Simulation summary

We ran r²SCAN on Fe3Cu4Ga in P4/mmm, No. 123 and found that its magnetic moment is 1.03 μB/atom.